First-principles data

V_O–N complex near the a-SiO2/a-InGaZnO4 interface, model 2 (at a depth of 0.5 Å in amorphous InGaZnO4 from interface 2) was studied in DFT (r2SCAN) (remark: one site in one model; shallow levels aren't counted; includes a wider rearrangement of the stack), where its stable charge with the Fermi level at the VBM of amorphous InGaZnO4 equals 2 e and its stable charge with the Fermi level at the CBM of amorphous InGaZnO4 equals -1 e.